perovskite BaZrS3 in Pnma, (001) surface, 10.5 Å film by PBE (remark: doubtful: a label or description may not fit the structure that was computed) => CBM depth below vacuum 4.75 eV
orthorhombic ordered Hf0.5Ti0.5Si2(010) in Amm2, No. 38, slab thickness = 7.2 Å by PBEsol => average nearest-neighbor distance 2.491 Å, film thickness t from the outermost nuclear positions 5.974 Å, shortest interatomic distance 2.377 Å
cubic intermetallic GdLi(110) in Pm-3m, No. 221, slab thickness = 5.2 Å by PBEsol => calculated bandgap 0.00 eV
MgCoF4 in Cmmm by PBEsol => θ_D from elastic constants 482.3 K
Al4InGaN6 in Cm by PBEsol => hole eff. mass (directional harmonic avg.) 0.647 m_e, E_mix (ref. Al5GaN6 and In5GaN6, both P31m) 10.68 meV per atom
cubic ordered In0.5Ga0.5(110) in Pm-3m, No. 221, slab thickness = 15.0 Å by LDA (remark: doubtful) => average DOS within approximately ±0.2 eV of the Fermi level 0.391 states/eV per atom
θ-Al2Cu in I4/mcm by PBEsol => average DOS within approximately ±0.2 eV of the Fermi level 0.337 states/eV per atom
Li7Mg in P-6m2 by PBEsol => lattice parameter along the a axis 6.093 Å, c 5.004 Å
rock-salt InN by PET-MAD-S 1.6 (machine-learned potential) => largest normal-mode wavenumber at the simulation cell's Brillouin-zone center 491.9 1/cm
rhombohedral HfTi2N3 (hafnium titanium nitride) in R32, No. 155 by SevenNet-0 (machine-learned potential) => aggregate shear-wave velocity V_S 3.841 km s⁻¹, θ_D from elastic constants 582.4 K
GeSi2C2Sn in P3m1, B substituting for Ge, 1 in 4 by PBEsol => lattice parameter along the a axis 3.431 Å, c 8.615 Å, average distance from the dopant site to its 3 nearest neighbors 1.961 Å, ΔV_atom/V_atom -4.606 %
orthorhombic ordered Si0.5Ge0.5(100) in Pnma, No. 62, 19.6 Å slab, dangling bonds saturated with H by r2SCAN => calculated direct band gap 0.674 eV
cubic Cs2HfCl6 (cesium hafnium chloride) in Fm-3m, No. 225, substitutional sulfur impurity at the chlorine site, substituted fraction x = 1/24 by PBE => M_tot per cell 1 μ_B, maximum local spin moment 0.476 μ_B
rhombohedral intermetallic PdFe(11-20) in R-3m, No. 166, slab thickness = 9.5 Å by PBE => surface energy σ 1.64 J m-2
monoclinic ClCuTe2 in P2_1/c, No. 14, atomically thin sheet, number of layers: 2 by LDA => electron effective mass 2.72 m_e
cubic intermetallic Ca3Ag in Pm-3m, No. 221 by PBE (remark: doubtful) => average DOS within approximately ±0.4 eV of the Fermi level 0.959 states/eV per atom